Computed values

monoclinic Cd$_2$SnPbAs$_2$Sb$_2$ (C2); TM; density of states within about 0.4 eV of the Fermi level 0.144 states/eV per atom
monoclinic Sr$_3$Pd$_7$Si$_2$ (strontium palladium silicide) (C2/m), bismuth-on-silicon substitution (BiSi), 1 in every 6 substituted; BEEF-vdW; density of states within about 0.4 eV of the Fermi level 0.398 states/eV per atom
WMoS$_3$Se, isolated sheet; HSE12; computed widest gap near the Fermi level 2.534 eV; computed gap between filled and empty levels 2.534 eV
tetragonal BaRu$_2$AsP (I4mm), germanium-on-arsenic substitution (GeAs), 1 in every 5 substituted; DFT-r2SCAN; substitution energy 0.74 eV
Rh4InSn6 (I-42m), (001) surface, 9.7 Å film; DFT-HSE06; computed band gap 0.00 eV
trigonal Pd-Au-Sn-Bi compound PdAuSnBi(11$\bar{2}$0) surface (P3m1), 6.4 Å thick layer; DFT-HSE06 (remark: doubtful: it includes the strain energy of another functional's geometry); surface energy 0.73 J/m2
tetragonal TiAlN (titanium aluminum nitride) (I$\bar{4}$m2), neutral vacant titanium site (VTi), pure-element reservoirs, 30-atom supercell; DFT-HSE06 (remark: doubtful: it includes the strain energy of another functional's geometry); formation energy 1.97 eV
rhombohedral CoOsF$_6$ (cobalt osmium fluoride) (R$\bar{3}$), (11$\bar{2}$0) face, 7.8 Å thick layer; r²SCAN+rVV10 (remark: doubtful: the reference from which the result counts may be unsound); surface energy 0.97 J/m2
SnPt$_2$O$_6$ (tin platinum oxide), neutral vacant oxygen site (VO) (next to 3 Pt) in a sheet, 27 atoms/cell; DFT-HSE06; computed widest gap near the Fermi level 2.435 eV; computed gap between filled and empty levels 2.435 eV
hexagonal SrNiO$_3$ (strontium nickel oxide) (P6$_3$mc), (10$\bar{1}$0) face, 4.6 Å thick layer; DFT-HSE06; surface energy 0.66 J/m2
monoclinic In$_5$P$_2$As$_2$Sb(010) surface (Cm), 8.6 Å thick layer; r²SCAN+SOC (remark: doubtful: it includes the strain energy of another functional's geometry); surface energy 0.56 J/m2
orthorhombic Ra$_2$PdO$_3$ (radium palladium oxide) (Immm), neutral vacant oxygen site (VO) (next to 2 Pd), pure-element reservoirs, 30-atom supercell; r²SCAN+rVV10 (remark: doubtful: it includes the strain energy of another functional's geometry); formation energy 3.39 eV
orthorhombic InAlAsSb(100) surface (Pmn2$_1$), 10.8 Å thick layer; DFT-r2SCAN; electron affinity 3.78 eV
cubic W-Mn-Al compound WMn$_4$Al (F$\bar{4}$3m), rhenium-on-manganese substitution (ReMn), 1 in every 16 substituted; DFT (LDA) (remark: doubtful: it includes the strain energy of another functional's geometry); substitution energy 0.74 eV
WSeTe (Pmmn), sheet, 1 layer; rVV10; formation energy -0.10 eV/atom
monoclinic La$_2$ScTiO$_6$ (lanthanum scandium titanium oxide) (P2$_1$/c), (010) face, 5.7 Å thick layer; r²SCAN+D3(BJ)-ATM; ionization potential 2.85 eV
tetragonal Rb$_2$NaNbOF$_5$ (I4mm), neutral vacant fluorine site (VF) (4-fold site), 30 atoms/cell; DFT-r2SCAN; mean outward shift of the defect site's first shell of neighbours 0.025 Å; largest shift of a host atom 0.423 Å
orthorhombic LaTaN$_2$O (Pmc2$_1$), phosphorus-on-nitrogen substitution (PN) (6-fold site), 1 in every 16 substituted; HSE12s; computed widest gap near the Fermi level 1.799 eV; computed gap between filled and empty levels 1.799 eV [experiment: undoped LaTaN2O (perovskite): optical gap 2.0 eV (powder, from absorption onset wavelength, diffuse reflectance)]
rhombohedral Ag-Cu compound Ag$_8$Cu (R$\bar{3}$); DFT (LDA); density of states within about 0.2 eV of the Fermi level 0.283 states/eV per atom
trigonal CaSn$_2$Te$_3$ (calcium tin telluride) (P$\bar{3}$m1), (11$\bar{2}$0) face, 8.9 Å thick layer; HISS; electron affinity 3.20 eV
orthorhombic ZrTiGe$_2$O$_8$(100) surface (Cmm2), 9.6 Å thick layer; DFT (LDA); ionization potential 7.59 eV
tetragonal Ca-Mg-Sn compound CaMgSn$_6$ (P4/mmm), yttrium-on-calcium substitution (YCa), 1 in every 4 substituted; DFT-HSE06; substitution energy -0.43 eV
Sr-Rh-Zn compound SrRhZn, thin film exposing the (100) face, about 9 Å thick, orientation given in the ordered crystal's axes, with copper in place of the outermost rhodium; DFT-HSE06; work function 3.09 eV
trigonal HfTi$_3$Bi$_2$P$_2$ (hafnium titanium bismuth phosphide) (P3m1), (11$\bar{2}$0) face, 5.5 Å thick layer; BEEF-vdW; work function 4.45 eV
hexagonal Ti$_4$C$_2$GeSn(11$\bar{2}$0) surface (P$\bar{6}$m2), 4.7 Å thick layer; vdW-DF; work function 3.17 eV
tetragonal Ag-Cu-Al compound AgCu$_{15}$Al$_4$ (P4/mmm); DFT-HSE06; bulk modulus 126 GPa
Hf3ZrNb2N6 (P-6m2), neutral Nb-on-Hf antisite (site 2 of 2), 48-atom cell; DFT-r2SCAN; mean outward shift of the defect site's first shell of neighbours -0.007 Å; largest shift of a host atom 0.008 Å
rhombohedral Ca-Mg-Zn compound Ca$_3$Mg$_7$Zn$_2$ (R$\bar{3}$m); r²SCAN+SOC; density of states within about 0.4 eV of the Fermi level 0.549 states/eV per atom
trigonal Cd$_4$HgZnS$_6$ (cadmium mercury zinc sulfide) (P3m1), neutral vacant sulfur site (VS) (site 1 of 6), 36 atoms/cell; PBE0; computed widest gap near the Fermi level 2.317 eV; computed gap between filled and empty levels 2.317 eV
Co-Au-Zn compound CoAu$_2$Zn$_5$, thin film exposing the (100) face, about 8 Å thick, orientation given in the ordered crystal's axes, with silver in place of the outermost gold; SOGGA; density of states within about 0.2 eV of the Fermi level 0.373 states/eV per atom; spin polarisation near the Fermi level -27.14 %; largest spin moment on one atom 0.590 μB
Sr2Ni4GeSi (P-3m1), (10-10) surface, 7.0 Å film; DFT-HSE06; computed band gap 0.00 eV
ScInS$_2$ (scandium indium sulfide), thin film exposing the (11$\bar{2}$0) face, about 7 Å thick, orientation given in the ordered crystal's axes, with selenium in place of the outermost sulfur; DFT-r2SCAN; electron affinity 3.61 eV